Calculated properties

Calculations on Al$_{3}$Pd$_{2}$Nb (P4/mmm) with DFT (r2SCAN) yield a mean Nb Bader volume of 18.8 Å^3, a mean Pd Bader volume of 21.8 Å^3 and a mean Al Bader volume of 9.2 Å^3.
With DFT (r2SCAN), we obtain for O$_{2}$Zn$_{2}$F$_{5}$ (Cmmm) a mean Zn Bader volume of 8.3 Å^3, a mean O Bader volume of 10.4 Å^3 and a mean F Bader volume of 13.1 Å^3.
With r²SCAN+rVV10, we obtain for PbIn2SnCl6 (R3) a mean Pb Bader volume of 25.2 Å^3, a mean In Bader volume of 30.3 Å^3, a mean Sn Bader volume of 23.9 Å^3 and a mean Cl Bader volume of 30.3 Å^3.
With DFT (r2SCAN), we obtain for SnFe$_{8}$Ti$_{3}$ (R3m) a mean Ti Bader volume of 10.9 Å^3, a mean Fe Bader volume of 13.9 Å^3 and a mean Sn Bader volume of 19.6 Å^3.
Calculations on FrH$_{4}$I$_{3}$ (C2/m) with r²SCAN+rVV10 yield a mean Fr Bader volume of 44.9 Å^3, a mean H Bader volume of 10.6 Å^3 and a mean I Bader volume of 52.2 Å^3.
Calculations on MoW$_{2}$V (P4/mmm) with DFT (r2SCAN) yield a mean V Bader volume of 10.2 Å^3, a mean W Bader volume of 17.6 Å^3 and a mean Mo Bader volume of 15.0 Å^3.
With DFT (r2SCAN), we obtain for ε-titanium hydride (I4/mmm) a mean Ti Bader volume of 9.7 Å^3 and a mean H Bader volume of 5.8 Å^3.
With DFT (r2SCAN), we obtain for BaLaAg4 (Pmmm) a mean Ba Bader volume of 26.9 Å^3, a mean La Bader volume of 25.1 Å^3 and a mean Ag Bader volume of 27.4 Å^3.